Rb4IrO4 in C2/m, no. 12 / DFT (r2SCAN) / magnetic moment per atom: 0.00 μB per atom
CaIrZn2 in Pnma, no. 62 / DFT (r2SCAN) / magnetic moment per atom: 0.00 μB per atom